1. Cd$_{3}$Mg$_{2}$Se$_{3}$Te$_{2}$ (Cm), neutral Te-site vacancy (V$_\text{Te}$) (next to 1 Cd and 3 Mg), relative to the pure elements, supercell of 30 atoms: vdW-DF-C09 (remark: doubtful: it includes the strain energy of another functional's geometry) defect formation enthalpy ΔH$_{f}$ 2.69 eV
2. In$_{3}$AgZr$_{5}$ (P6$_{3}$/mcm), neutral Zr-site vacancy (V$_\text{Zr}$) (14-fold site), relative to the pure elements, supercell of 36 atoms: DFT (PBEsol) defect formation enthalpy ΔH$_{f}$ 2.64 eV